Simulation summary

## chalcopyrite lithium gallium telluride
r2SCAN+rVV10 results
density: 4.67 g/cm³
energy above competing phases: -20 meV/atom
cohesive energy: 3.13 eV/atom

## Ag3Rb3P2 (space group R-3m)
r2SCAN+rVV10 results
density: 4.78 g/cm³
energy above competing phases: -39 meV/atom
cohesive energy: 2.77 eV/atom

## florenskyite (FeTiP)
r2SCAN results
density: 5.93 g/cm³
energy above competing phases: 16 meV/atom
cohesive energy: 5.23 eV/atom
states at Fermi level: 0.57 per eV per atom

## SnNbTi2 (space group Cmcm)
PBEsol results
density: 7.29 g/cm³
energy above competing phases: -53 meV/atom
states at Fermi level: 0.96 per eV per atom